According to r2SCAN meta-GGA, Ti5GeSb2 in I4/mcm has a bulk modulus K of 130 GPa.
According to HSE06 with spin-orbit coupling, SnSbTe in P-3m1 has a HSE06+SOC band gap of 0.03 eV and an E_inv (HSE06, negative for inverted bands) of -0.79 eV.